First-principles data

Within r2SCANh, Y₃TaO₇ [No. 20] is found to have a calculated E_gap of 4.98 eV. Within the study of a defect (r2SCAN, against HSE06's band edges, with one trapped carrier's self-interaction removed), nitrogen replacing oxygen in AgInSi₂O₆ [No. 15] is found to have a ΔE_f of the defect at midgap under optimal growth conditions for its formation of 4.86 eV.